Simulation summary

[PBE0-D3(BJ)//ωB97X-D3(BJ)] gas-phase dissociative electron attachment e⁻ + Se(NEt2)(OH) → Se(NEt2) + OH⁻ (remark: not checked against measurements): thermodynamic threshold energy at 0 K = 0.89 eV
[r²SCAN-D4//ωB97X-D3(BJ)] gas-phase ion-pair formation e⁻ + Hf(iPr)(NMe2)3 → Hf(iPr)(NMe2)2⁺ (rearranged) + NMe2⁻ + e⁻ (remark: not checked against measurements): thermodynamic threshold energy at 0 K = 8.88 eV